| formula | space group | theory | result |
|---|---|---|---|
| GaMo6As | Pm-3, No. 200 | DFT-PBE | density ρ 9.802 g cm⁻³; average nearest-neighbor distance 2.553 angstrom; a-axis lattice constant 4.960 angstrom; mean Ga-site bond distance (CN = 12) 2.773 angstrom |
| Na2FBr | Pmmn, No. 59 | DFT-PBE | density ρ 2.967 g cm⁻³; average nearest-neighbor distance 2.509 angstrom; a-axis lattice constant 3.684 angstrom; lattice parameter b 5.681 angstrom; unit-cell edge length c 7.747 angstrom; mean Na-site bond distance (CN = 7) 2.798 angstrom |
| ZrTi2HfN4 | P2/m, No. 10 | DFT-PBE | density ρ 8.098 g cm⁻³; average nearest-neighbor distance 2.189 angstrom; a-axis lattice constant 5.384 angstrom; lattice parameter b 3.137 angstrom; unit-cell edge length c 5.435 angstrom; β angle of the conventional unit cell 109.7 degrees |
| Nb2CaBaO6 | Fm-3m, No. 225 | DFT-PBEsol | density ρ 5.811 g cm⁻³; average nearest-neighbor distance 2.184 angstrom; a-axis lattice constant 8.067 angstrom; mean Ca-site bond distance (CN = 12) 2.852 angstrom |